DFT results

[r2SCAN+SOC] La3SbO3 (space group C2/m) (remark: The undoped crystal's own electrons and holes change the coefficient by 10 μV/K or more up to 10¹⁸ per cm³ at 900 K, and the second set's often at heavier doping and lower temperature too. Those values hang on the gap, and on giving electrons and holes the same relaxation time. r2SCAN usually makes a gap too narrow. HSE06 gives these bands a gap of 1.26 eV): undoped Seebeck coefficient (best conducting, 600 K) = 899 μV/K, undoped Seebeck coefficient (best conducting, 900 K) = 634 μV/K, undoped Seebeck coefficient (second, 600 K) = -795 μV/K, undoped Seebeck coefficient (second, 900 K) = -586 μV/K, undoped Seebeck coefficient (third, 600 K) = -754 μV/K, undoped Seebeck coefficient (third, 900 K) = -585 μV/K
[r2SCAN+SOC] tetragonal KAuSe₂ (space group No. 127) (remark: The undoped crystal's own electrons and holes change the coefficient by 10 μV/K or more up to 10¹⁹ per cm³ at 900 K, and the second set's often at heavier doping and lower temperature too. Those values, of which some even have their sign reversed, hang on the gap, and on giving electrons and holes the same relaxation time. r2SCAN usually makes a gap too narrow. HSE06 gives these bands a gap of 1.60 eV): undoped Seebeck coefficient (a, 600 K) = 605 μV/K, undoped Seebeck coefficient (a, 900 K) = 479 μV/K, undoped Seebeck coefficient (c, 600 K) = -938 μV/K, undoped Seebeck coefficient (c, 900 K) = -652 μV/K
[r2SCAN+SOC] SiB3 (space group Imma): undoped Seebeck coefficient (a, 900 K) = 308 μV/K, undoped Seebeck coefficient (b, 900 K) = -829 μV/K, undoped Seebeck coefficient (c, 900 K) = -31 μV/K
[r2SCAN+SOC] monoclinic Cu₂CdGeSeS₃ (space group No. 8) (remark: The undoped crystal's own electrons and holes change the coefficient by 10 μV/K or more up to 10¹⁸ per cm³ at 600 K and up to 10¹⁹ at 900 K, and the second set's often at heavier doping and lower temperature too. Those values, of which some even have their sign reversed, hang on the gap, and on giving electrons and holes the same relaxation time. r2SCAN usually makes a gap too narrow. HSE06 gives these bands a gap of 1.40 eV): undoped Seebeck coefficient (best conducting, 600 K) = -356 μV/K, undoped Seebeck coefficient (best conducting, 900 K) = -236 μV/K, undoped Seebeck coefficient (second, 600 K) = -303 μV/K, undoped Seebeck coefficient (second, 900 K) = -188 μV/K, undoped Seebeck coefficient (third, 600 K) = -355 μV/K, undoped Seebeck coefficient (third, 900 K) = -223 μV/K
[r2SCAN+SOC] Ag2HgGeSeS3 (space group Cm) (remark: The undoped crystal's own electrons and holes change the coefficient by 10 μV/K or more up to 10¹⁹ per cm³ at 600 K and up to 10²⁰ at 900 K, and the second set's often at heavier doping and lower temperature too. Those values, of which some even have their sign reversed, hang on the gap, and on giving electrons and holes the same relaxation time. r2SCAN usually makes a gap too narrow. HSE06 gives these bands a gap of 1.04 eV): undoped Seebeck coefficient (300 K) = -522 μV/K, undoped Seebeck coefficient (600 K) = -244 μV/K, undoped Seebeck coefficient (900 K) = -164 μV/K
[HSE06+SOC] orthorhombic BaCuScS₃ (space group No. 63): undoped Seebeck coefficient (a, 900 K) = -318 μV/K, undoped Seebeck coefficient (b, 900 K) = -495 μV/K, undoped Seebeck coefficient (c, 900 K) = 166 μV/K
[HSE06+SOC] kesterite AgCuZnSnSe₄: undoped Seebeck coefficient (600 K) = -449 μV/K, undoped Seebeck coefficient (900 K) = -286 μV/K
[HSE06 hybrid DFT] SmN (space group Fm-3m): undoped Seebeck coefficient (600 K) = -223 μV/K, undoped Seebeck coefficient (900 K) = -141 μV/K
[r2SCAN+SOC] Hf2ZrSe6 (space group C2/m) (remark: The undoped crystal's own electrons and holes change the coefficient by 10 μV/K or more up to 10¹⁸ per cm³ at 600 K and up to 10¹⁹ at 900 K, and the second set's often at heavier doping and lower temperature too. Those values hang on the gap, and on giving electrons and holes the same relaxation time. r2SCAN usually makes a gap too narrow. HSE06 gives these bands a gap of 0.77 eV): undoped Seebeck coefficient (300 K) = 88 μV/K, undoped Seebeck coefficient (600 K) = -6 μV/K, undoped Seebeck coefficient (900 K) = -28 μV/K
[r2SCAN+SOC] tetragonal CZTS (Cu₂ZnSnS₄) (space group No. 112) (remark: The undoped crystal's own electrons and holes change the coefficient by 10 μV/K or more up to 10¹⁸ per cm³ at 600 K and up to 10¹⁹ at 900 K, and the second set's often at heavier doping and lower temperature too. Those values, of which some even have their sign reversed, hang on the gap, and on giving electrons and holes the same relaxation time. r2SCAN usually makes a gap too narrow. HSE06 gives these bands a gap of 1.28 eV): undoped Seebeck coefficient (300 K) = -543 μV/K, undoped Seebeck coefficient (600 K) = -256 μV/K, undoped Seebeck coefficient (900 K) = -169 μV/K
[HSE06+SOC] monoclinic ruthenium tetraphosphide: undoped Seebeck coefficient (900 K) = 194 μV/K
[r2SCAN+SOC] rhombohedral Ba₃LaIrO₆ (space group No. 167) (remark: The holes are so heavy that they may hop rather than move in bands, which the calculation assumes): undoped Seebeck coefficient (900 K) = -954 μV/K